Crystal & Symmetry & Method & Remark & Bulk elastic modulus [GPa] & experiment \\
\hline
AlC2Hf5 & P-6m2 & PBEsol & - & 142 & - \\
GeTiV & P4/nmm & HSE06 & - & 170 & - \\
alpha-cristobalite GeO2 & P41212 & PBEsol & - & 20 & GeO2 (argutite, P42/mnm): bulk modulus = 258 GPa (isothermal) \\
HfO6Sb2Sr & R3 & HISS & doubtful & 63 & - \\